{"compound": "non-crystalline SiO2 bearing 4.1 surface OH groups per nm²", "system": "reaction O-H* + O-Al(NMe2)2* → (O)2Al(NMe2)* + HNMe2 (later ligand exchange; following O-H* + Al(NMe2)3 → O-Al(NMe2)2* + HNMe2; the grafted Al is bonded to one O and one OH of the surface), lateral cell size 1.45 nm²", "method": "HSE06-D3(BJ)//r2SCAN+rVV10", "remark": "r2SCAN+rVV10 missed its lab check on barriers; may be largely strain; one patch of a glass that a learned potential made; the path ends above the lowest product, and the step's own rise may be far lower", "overall barrier (largest rise from any state to a later one, desorption included) [eV]": 1.86}